Simulation summary

CNNbTa (space group P3m1) (superlattice, 1/1 stacking) was studied in DFT (PBEsol), where its cell volume per atom equals 11.0 A^3/atom.
Within DFT (r2SCAN), GeScSiV (space group P2_1) (superlattice, 2/2 stacking) is found to have a D(E) averaged from about 0.4 eV below to about 0.4 eV above EF of 0.529 states/eV per atom.
Within DFT (PBEsol), AlGaIn2P4 (space group Pmm2) is found to have a unit cell dimension a of 3.998 angstrom, a length of lattice vector b of 7.996 angstrom, a lattice constant c of 5.670 angstrom, a crystallographic density Dx of 4.126 g cm⁻³, an avg. NN distance rNN of 2.416 angstrom and an average distance from P to its 4 nearest neighbors of 2.452 angstrom.
Ag2CuIn (space group Pmm2) was studied in DFT (r2SCAN), where its unit cell dimension a equals 3.088 angstrom, its length of lattice vector b equals 4.609 angstrom, its lattice constant c equals 4.811 angstrom, its crystallographic density Dx equals 9.558 g cm⁻³, its avg. NN distance rNN equals 2.823 angstrom and its average distance from Ag to its 12 nearest neighbors equals 2.900 angstrom.
C3N3Nb4Ta2 (space group Pm) (superlattice, 1/1 stacking) was studied in MACE-MPA-0 (machine-learned potential), where its E_f equals -0.63 eV/atom.
Within DFT-LDA, NbSe2Te2W (space group P3m1) (remark: doubtful) is found to have a D(E) averaged from about 0.4 eV below to about 0.4 eV above EF of 0.446 states/eV per atom.
Within PET-OMat-S (machine-learned potential), CdHfZn (space group Pma2) (superlattice, 2/2 stacking) is found to have an E_f of -0.02 eV/atom.
Within DFT (PBEsol), an atomically thin sheet of tungsten(IV) telluride (parallel-stacked bilayer, Te on top of Te) is found to have a computed band gap of 1.10 eV.
Bi2Mg2Sr (space group P-3m1) was studied in DFT (PBE), where its crystallographic density Dx equals 5.629 g cm⁻³, its avg. NN distance rNN equals 3.064 angstrom, its unit cell dimension a equals 4.850 angstrom, its lattice constant c equals 8.025 angstrom and its average distance from Sr to its 6 nearest neighbors equals 3.458 angstrom.
CMo2N3Ti2 (space group P3m1) was studied in DFT-LDA (remark: doubtful), where its D(E) averaged from about 0.4 eV below to about 0.4 eV above EF equals 0.648 states/eV per atom and its maximum local spin moment equals 0.000 μ_B.
Within HSEsol, an atomically thin sheet of PbSb2Te4 (parallel-stacked bilayer, Te on top of Te) is found to have a CBM depth below vacuum of 4.32 eV.
Within rev-vdW-DF2, an atomically thin sheet of molybdenum(IV) selenide (bilayer, 180° twist, Se on top of Mo) is found to have a CBM depth below vacuum of 4.20 eV.
WHfO4 (space group Cmmm) was studied in DFT (r2SCAN), where its D(E) averaged from about 0.4 eV below to about 0.4 eV above EF equals 0.623 states/eV per atom.
A sheet of WS2 (two layers, parallel, S over S) was studied in hybrid DFT (HSE06), where its CBM depth below vacuum equals 3.94 eV.
GePbSi2Ti4 (space group Pmmm) (superlattice, 2/2 stacking) was studied in PET-MAD-S 1.6 (machine-learned potential) (remark: doubtful: the cells may differ in a second way, such as a distortion that only some of them made, so their differences needn't come from the stated change), where its cell volume per atom equals 17.0 A^3/atom.
Within MACE-MPA-0 (machine-learned potential), PdPtNi2Zn4 (space group Pmmm) (2 + 2 superlattice) is found to have an E_f of -0.39 eV/atom.